DFT results

GW (G0W0 from HSE06) predicts that Ga2PSb (Cm) has a calculated band-gap energy of 1.3 eV. Measurements on unstrained MgO (Fm-3m) find a band gap of 7.7 eV (approximate). GW (G0W0 from HSE06) gives MgO ([001] axis strained uniaxially by +1%) a calculated minimum direct band gap of 8.101 eV. MVS gives HgZn3S4 (Cm) (P = 0.5 GPa) a calculated minimum direct band gap of 2.365 eV. r²SCAN predicts that Cu2CoIrS4 (Pm) has a D_calc of 6.110 g/cm^3, an average nearest-neighbor distance of 2.186 Å, a lattice parameter a of 6.012 Å, a cell length b of 3.476 Å, a lattice parameter c of 6.888 Å and an average nearest-neighbor distance around Ir (CN = 6) of 2.357 Å. SevenNet-l3i5+D3(BJ) (machine-learned potential) predicts that BeZnTe2 (Pmn21) has an E_form of -0.3 eV atom⁻¹. TM predicts that Zn2GaAl3O8 (R-3m) (remark: doubtful: it includes the strain energy of another functional's geometry) has an E_form of -2.5 eV atom⁻¹. HISS+SOC predicts that Li5Ni (P-62m) (at the lattice parameters of Li5Pd) has a D(E) averaged from about 0.2 eV below to about 0.2 eV above EF of 0.312 states/eV per atom. GGA-PBEsol predicts that Co3Si (Pm-3m) (+1.5% biaxial strain in the (111) plane, other dimensions held) (remark: without LO-TO splitting) has an ω_max(Γ) of 334 cm-1. r²SCAN gives CuAg2C3N3SeS2 (Cm) an E_form of 0.2 eV atom⁻¹. PET-MAD-S 1.6 (machine-learned potential) gives MgZnO2 (R3m) (+2% biaxial strain in the (0001) plane) a lattice thermal conductivity at 300 K, averaged over x, y and z of 37.42 W/(m·K), a κL (⊥ c, 300 K) of 42.66 W/(m·K), a κL,c(300 K) of 26.93 W/(m·K) and a mean phonon thermal conductivity κph at 300 K, excluding phonon-isotope scattering of 40.34 W/(m·K). PET-OMAD-S (machine-learned potential) gives CsNa2Bi (Pmmn) (at 3 GPa) (remark: doubtful: the result may have an error that comes from the set-up or the analysis; without LO-TO splitting) an ω_max(Γ) of 172 cm-1. r2SCAN+D3(BJ) predicts that Sb2Se2Te (R3m) ([1-100] axis strained uniaxially by -2.4%) (remark: without LO-TO splitting) has an ω_max(Γ) of 199 cm-1.